I41/amd TiO2 (anatase) as a freestanding (101) slab 6 cation layers thick, p(2×1), clean surfaces, 2 substitutional Y at Ti sites with 1 O vacancy per 39 Å² cell, dopants in the surface cation layer by PBEsol on r²SCAN+rVV10 geometries (remark: not checked against measurements) => solution energy (taking up bixbyite Y2O3 and giving off rutile TiO2) 0.733 eV per Y, Δ(E_vac,near − E_vac,far) on doping (faces near to and far from the dopants) -1.22 eV
m-ZrO2 (-111) slab in vacuum (P21/c, 6 cation layers), 2 H2O on each face, 2 Y_Zr + 1 V_O per 44 Å² cell, dopants in the subsurface cation layer by r²SCAN+rVV10 (remark: not checked against measurements) => dissolution energy of bixbyite Y2O3 with displaced host cations forming monoclinic ZrO2 0.484 eV per Y
isolated slab with 6 metal-atom layers built from bulk ferroelectric Pca21 HfO2 in the (100) orientation, spontaneous polarization along c, 1×2 cell, bare surfaces, co-doped with 1 Y (on Hf) and 1 H (interstitial) per 51 Å², dopants in the outermost cation plane by one-shot HSE06 on r²SCAN+rVV10 orbitals and geometries (remark: not checked against measurements; the doped film is only metastable) => solution energy, taking up bixbyite Y2O3 and H2O and giving off monoclinic HfO2 -1.393 eV per Y
wurtzite GaN (10-10) slab model (space group P63mc, 6 cation layers, no substrate), 1 Y (on Ga) per 33 Å² 2×1 cell, clean faces, dopants at the film centre by one-shot HSE06 on r²SCAN+rVV10 orbitals and geometries (remark: not checked against measurements) => solution energy (taking up rock-salt YN and giving off wurtzite GaN) 1.418 eV per Y
t-Hf0.5Zr0.5O2 (101) slab in vacuum (P42/nmc, 6 cation layers), indexed on a 3.6 × 3.6 × 5.2 Å cell, Hf and Zr in alternate planes, bare, doped with 1 Y for Hf and 1 interstitial H per 45 Å² cell, dopants in the middle layers by r²SCAN+rVV10 (remark: not checked against measurements; the doped film is only metastable) => solution energy, taking up bixbyite Y2O3 and H2O and giving off monoclinic HfO2 0.224 eV per Y, absolute change on doping in the vacuum-level difference between the two faces 0.16 eV